LDA gives Zr5Mn4Ru [P4/mmm] (remark: doubtful) a density of states within about 0.2 eV of the Fermi energy of 1.131 states/eV per atom and a spin polarization near the Fermi level of -32.70 %. PBEsol predicts that CoNi2InSb [P3m1] (on the lattice of PdNi2InSb) has a density of states within about 0.2 eV of the Fermi energy of 0.841 states/eV per atom, a Hill shear modulus of 44.56 GPa, a VRH Young's modulus of 116.8 GPa, an elastic constant C11 of 180.1 GPa, an elastic constant C12 of 108.3 GPa and an elastic constant C13 of 46.95 GPa. HSE06 gives YScTi2V2Ir4 [C222] a density of states within about 0.2 eV of the Fermi energy of 0.502 states/eV per atom. optB88-vdW gives TaW2N3 [R32] (constrained to the TaV2N3 lattice) a density of states within about 0.2 eV of the Fermi energy of 0.401 states/eV per atom. PBEsol gives A15 V3Ir (remark: doubtful) a density of states within about 0.2 eV of the Fermi energy of 0.721 states/eV per atom. AM05 predicts that Ta3Ni4 [I4/mmm] has a density of states within about 0.2 eV of the Fermi energy of 0.506 states/eV per atom. PBEsol gives TaMn2P2 [I4/mmm] (constrained to the ZrMn2P2 lattice) a density of states within about 0.2 eV of the Fermi energy of 0.982 states/eV per atom. r2SCAN gives La4AgAuSi4 [Cm] a density of states within about 0.2 eV of the Fermi energy of 0.575 states/eV per atom.